First-principles data

Task: estimate the Boltzmann transport at a constant relaxation time (r²SCAN's bands fitted to HSE06's, with spin-orbit coupling) result for sulvanite copper niobium sulfide (temperature: 600, bands: hse06, doping: 21).
Answer: thermoelectric power for 10²¹ holes/cm³ at 600 K assuming a constant relaxation time 122 μV/K, hole conductivity effective mass at p = 10²¹ cm⁻³ and 600 K 1.11 m0, hole complexity factor at 600 K and p = 10²¹ cm⁻³ 3.0, maximum p-type power factor at 600 K (τ = 10 fs) 38.9 μW/(cm K²), (S²σ)_max for hole doping along the highest-PF axis (CRTA, τ = 10 fs, T = 600 K) 38.9 μW/(cm K²) and p-type power factor anisotropy at 600 K (best-axis peak over worst-axis value at the same doping) 1.0

Task: estimate the Boltzmann transport at a constant relaxation time (r²SCAN's bands fitted to HSE06's, with spin-orbit coupling) result for Cs$_2$Ni$_3$S$_4$ in Fddd, No. 70 (temperature: 600, bands: hse06, doping: 21).
Answer: thermoelectric power for 10²¹ holes/cm³ at 600 K assuming a constant relaxation time 115 μV/K, hole conductivity effective mass at p = 10²¹ cm⁻³ and 600 K 1.56 m0, hole complexity factor at 600 K and p = 10²¹ cm⁻³ 1.6, maximum p-type power factor at 600 K (τ = 10 fs) 26.9 μW/(cm K²), (S²σ)_max for hole doping along the highest-PF axis (CRTA, τ = 10 fs, T = 600 K) 40.4 μW/(cm K²) and p-type power factor anisotropy at 600 K (best-axis peak over worst-axis value at the same doping) 1000

Task: estimate the Boltzmann transport at a constant relaxation time (r²SCAN's bands fitted to HSE06's, with spin-orbit coupling) result for Mo$_3$Se$_2$S$_4$ in C2/c, No. 15 (temperature: 600, bands: hse06, doping: 21).
Answer: thermoelectric power for 10²¹ holes/cm³ at 600 K assuming a constant relaxation time 78 μV/K, hole conductivity effective mass at p = 10²¹ cm⁻³ and 600 K 1.00 m0, hole complexity factor at 600 K and p = 10²¹ cm⁻³ 1.6, maximum p-type power factor at 600 K (τ = 10 fs) 12.4 μW/(cm K²), (S²σ)_max for hole doping along the highest-PF axis (CRTA, τ = 10 fs, T = 600 K) 19.7 μW/(cm K²) and p-type power factor anisotropy at 600 K (best-axis peak over worst-axis value at the same doping) 4.7

Task: estimate the Boltzmann transport at a constant relaxation time (r²SCAN's bands fitted to HSE06's, with spin-orbit coupling) result for Na$_2$PdH$_4$ in I4/mmm, No. 139 (temperature: 600, bands: hse06, doping: 21).
Answer: thermoelectric power for 10²¹ holes/cm³ at 600 K assuming a constant relaxation time 215 μV/K, hole conductivity effective mass at p = 10²¹ cm⁻³ and 600 K 2.82 m0, hole complexity factor at 600 K and p = 10²¹ cm⁻³ 2.7, maximum p-type power factor at 600 K (τ = 10 fs) 45.9 μW/(cm K²), (S²σ)_max for hole doping along the highest-PF axis (CRTA, τ = 10 fs, T = 600 K) 79.3 μW/(cm K²) and p-type power factor anisotropy at 600 K (best-axis peak over worst-axis value at the same doping) 2.5

Task: estimate the Boltzmann transport at a constant relaxation time (r²SCAN's bands fitted to HSE06's, with spin-orbit coupling) result for cubic double perovskite strontium aluminum niobate (temperature: 600, bands: hse06, doping: 21).
Answer: thermoelectric power for 10²¹ holes/cm³ at 600 K assuming a constant relaxation time 208 μV/K, hole conductivity effective mass at p = 10²¹ cm⁻³ and 600 K 1.76 m0, hole complexity factor at 600 K and p = 10²¹ cm⁻³ 5.0, maximum p-type power factor at 600 K (τ = 10 fs) 68.8 μW/(cm K²), (S²σ)_max for hole doping along the highest-PF axis (CRTA, τ = 10 fs, T = 600 K) 68.8 μW/(cm K²) and p-type power factor anisotropy at 600 K (best-axis peak over worst-axis value at the same doping) 1.0

Q: What does a constant relaxation time in r²SCAN with spin-orbit coupling give for Tl2SnCl6 in Fm-3m (temperature: 600, doping: 21)?
A: The thermoelectric power for 10²¹ holes/cm³ at 600 K assuming a constant relaxation time is 214 μV/K.

Task: estimate the Boltzmann transport at a constant relaxation time (r²SCAN's bands fitted to HSE06's, with spin-orbit coupling) result for Ba2CaMoO6 in Fm-3m (temperature: 600, bands: hse06, doping: 21).
Answer: thermoelectric power for 10²¹ holes/cm³ at 600 K assuming a constant relaxation time 230 μV/K, hole conductivity effective mass at p = 10²¹ cm⁻³ and 600 K 2.59 m0, hole complexity factor at 600 K and p = 10²¹ cm⁻³ 3.7, maximum p-type power factor at 600 K (τ = 10 fs) 57.5 μW/(cm K²), (S²σ)_max for hole doping along the highest-PF axis (CRTA, τ = 10 fs, T = 600 K) 57.5 μW/(cm K²) and p-type power factor anisotropy at 600 K (best-axis peak over worst-axis value at the same doping) 1.0